Calculated properties

DD-r2SCAN run on carbon in Fd-3m, No. 227, N_i defect, energetically preferred configuration in each charge state finished: Ω_rel for q = -1 with EF at the valence-band maximum = 10.0 Å3, relaxation volume ΔV_rel of the -1 charge state, Fermi energy at the conduction band edge = 9.1 Å3, minimum dE_f/dε over defect orientations for biaxial tensile strain in the (001) plane, q = -1, EF at the VBM = -749 meV/%, (dE_f/dε_∥)_max over orientations, (001) biaxial strain, tension positive, q = -1, EF = E_VBM = -72 meV/%, dE_f/dε for uniaxial stress ∥ [110] (ε > 0 in tension, q = -1, EF = E_VBM, min. over orientations) = -371 meV/%, max ∂E_form/∂ε for [110] uniaxial stress, tension positive, maximum taken over orientations, charge state q = -1, εF = VBM = -12 meV/%
RPBE run on a-SiO2/a-InGaZnO4 interface with a nearby oxygen vacancy, 2.2 Å into the amorphous InGaZnO4 from interface 2, total charge 0, reaction: the O vacancy + H2 → 2 H on its cations (remark: one path at one site in one model; an end point may not be fully relaxed; the products have a lower arrangement; not checked against measurements) finished: EFS − E(site⁰) − E(H2, gas) = 1.00 eV